DFT results

crystal  space group  functional  ΔEf [eV atom⁻¹]
CaMgSi  P-62m  DFT-r2SCAN  -0.49
ZrNiRu2B  P4/mmm  DFT-r2SCAN  -0.50
Cr(PO4)F  P-1  r2SCAN+U  -2.35
Sc5Ir3  C2/m  DFT-r2SCAN  -0.89
VMnRu4Si2  R-3m  DFT-r2SCAN  -0.63
Y2Ni2Se  R-3m  DFT-r2SCAN  -1.06
Mg7Zn3  C2/m  DFT-r2SCAN  -0.04
Au5As  P4/mmm  DFT-r2SCAN  0.12
BaO3  Aea2  DFT-r2SCAN  -1.47
TiWP2  P-3m1  DFT-r2SCAN  -0.81
TiFe4Si3  P4/mmm  DFT-r2SCAN  -0.41
Mn5As4  I4/m  DFT-r2SCAN  -0.38
C24H26Cl2CoN4O16  P-1  r2SCAN+rVV10  -0.23
FrInO2  I-42d  DFT-r2SCAN  -1.62
SrZn4Ge3  P4/mmm  DFT-r2SCAN  -0.24
Rb3NpO4(OH)2·H2O  P21/c  DFT-r2SCAN  -1.90